Within r²SCAN, hexagonal Tl3Bi [P63/mmc] is found to have a density of states within about 0.2 eV of the Fermi level of 0.400 states/eV per atom. Within MACE-MPA-0 (machine-learned potential), Ga3BN2Sb2 [Pm] (remark: doubtful: it includes the strain energy of another functional's geometry) is found to have an energy of formation of -0.1 eV/atom. Within PBEsol, Ta2MoSi2C5 [P3m1] (P3m1 order with 21% unlike pairs) is found to have a density of states within about 0.4 eV of the Fermi level of 0.408 states/eV per atom and an energy relative to the P3m1 order with 43% unlike pairs of -23.95 meV/atom. Within LDA, rhombohedral ScCuS2 [R-3m] is found to have a hole mass (harmonic mean over directions) of 0.411 m_e.